Simulation summary

perovskite-type RbNbO3 (Amm2); HSE06@PBE; theoretical band gap: 4.02 eV
Ti3Ta2 (P3m1); DFT (PBEsol); density of states within about 0.2 eV of the Fermi level: 1.418 states/eV per atom